DFT results

Cu2GaBSe4 in Ama2 by DFT-PBEsol => ΔHf -0.2 eV/atom